First-principles data

With HSE06 with spin–orbit coupling, we obtain for Ba$_5$ZrN$_4$F$_2$ (space group Amm2) a thermoelectric power of the undoped crystal at 900 K with density-of-states scattering of -905 uV/K. Calculations on the O 1s core level of Ge3SiO8 (space group P3221) with HSE06 hybrid DFT yield a BE relative to the VBM of 527.30 eV.